DFT results

| formula | symmetry | system | functional | adsorption energy of intact H₂O (r²SCAN) [eV] |
|---|---|---|---|---|
| Ge1 Ti1 | No. 62 | (0 0 1) surface | r2SCAN | -0.94 |
| Ir3 Ru4 | No. 166 | (0001) surface | r2SCAN | -0.49 |
| Ga9 Li3 Zn2 | No. 71 | (0 1 3) surface | r2SCAN | -0.74 |
| Ge1 Ta3 | No. 82 | (1 1 0) surface | r2SCAN | -0.96 |
| B3 Nb1 Ru1 | No. 63 | (0 1 0) surface | r2SCAN | -0.54 |
| Au4 Ca3 Ga4 | No. 71 | (1 2 1) surface | r2SCAN | -0.91 |
| Hf3TiN4 | R-3m | (01-18) surface | r2SCAN | -0.77 |
| Fe1 Si1 Ta4 | No. 124 | (1 1 0) surface | r2SCAN | -1.09 |
| MAX-phase Ti₂GaC | - | (101̄0) surface | r2SCAN | -0.90 |
| B2 Ru3 Th1 | No. 191 | (112̄1) surface | r2SCAN | -0.93 |
| IrGe | Pnma | (011) surface | r2SCAN | -0.41 |